Calculated properties

Within HSE06 hybrid DFT, Ta2NiSe7 (C2/m) (r2SCAN structure, axes b < a < c) (remark: without dispersion, so weakly bound layers or chains may lie too far apart; its Fermi surface is small, so slight doping could change this greatly) is found to have a resistivity times electron mean free path (same λ for all states, from the directional mean of the conductivity) of 215 ×10⁻¹⁶ Ω m².
A defect pair of a chlorine dopant on a carbon site and a phosphorus dopant on a silicon site in 4H-carborundum (4H polytype, charge 0, Cs symmetry) was studied in RPBE at r2SCAN's lattice, where its mean separation of the defect's phosphorus atom from 3 neighbouring carbon atoms equals 1.812 Å.
Within ωB97M-V/SMD//B3LYP-D4, Sc(OH)2(H2O)-OSc(OH)2(H2O)(aq) (before any attack on the bond shown by the dash) is found to have a Wiberg index of the scissile Sc–O bond to the leaving group of 0.47, an IAO charge on the central Sc atom of 1.46 e and an IAO charge q(O) of the leaving atom of -0.84 e.
atomic nitrogen adsorbed on iridium (211) with NH preadsorbed at 9.1 per nm² (1.09 nm² cell) was studied in rev-vdW-DF2, where its d_min(N–Ir), adsorbate N to surface Ir equals 1.94 Å.
The band of the scissor of NH2 bonded to two Hf (one mode per cell) at the reacting site after the step N-H* + MoO2Cl2 → N-MoO2Cl* + HCl on m-HfO2(001), aminated, with bridging NH2 and bridging OH densities of 3.8 and 3.8 per nm² respectively (1.1 nm² cell) was studied in rev-vdW-DF2 (remark: such values missed their lab check in r2SCAN+rVV10; the product may have lower forms), where its harmonic vibrational frequency equals 1522 cm⁻¹.
Within DFT (PBEsol), Nb on Zr's site in rock-salt ZrN (Fm-3m) (remark: not checked against measurements) is found to have a ΔE_f at a hydrostatic volume change ΔV/V_0 = -1.5% of -70 meV, a ΔE_f at a hydrostatic volume change ΔV/V_0 = +1.5% of 67 meV, a formation energy relative to the unstrained crystal at -2% biaxial strain in the (001) plane of -161 meV, a formation energy relative to the unstrained crystal at +2% biaxial strain in the (001) plane of 138 meV, a formation energy relative to the unstrained crystal at -1% strain under [100] uniaxial stress of -32 meV and a formation energy relative to the unstrained crystal at +1% strain under [100] uniaxial stress of 29 meV.
Cleavage along the (10-11) plane of molybdenum monophosphide (MoP) (P-6m2) (WC-type structure, cut between atomic planes 1.75 Å apart, with Mo outermost on one side and P on the other) was studied in r2SCAN meta-GGA (remark: r2SCAN probably overstates the clean faces' magnetism), where its rigid decohesion energy at an opening of 0.15 Å equals 0.181 J m-2, its rigid decohesion energy at an opening of 0.3 Å equals 0.603 J m-2, its rigid decohesion energy at an opening of 0.45 Å equals 1.132 J m-2, its rigid decohesion energy at an opening of 0.5 Å equals 1.316 J m-2, its rigid decohesion energy at an opening of 0.6 Å equals 1.682 J m-2 and its rigid decohesion energy at an opening of 0.8 Å equals 2.363 J m-2.
a 2-atom Ni cluster on bare Si(100), with buckled dimers (p(2×2)) (lowest flat-lying form) was studied in r2SCAN+rVV10 (remark: an atom lies within the surface; the lowest form lies wholly beneath the top layer; the flat form isn't level), where its r_min(Ni-Ni) within the cluster equals 3.25 Å, its d_min(Si_surf) equals 2.28 Å, its total Bader charge of the cluster equals -0.52 e, its μ_spin(cluster), Hirshfeld equals 0.0 μ_B and its energy to detach the cluster from the support with its shape held frozen (positive if bound) equals 8.08 eV.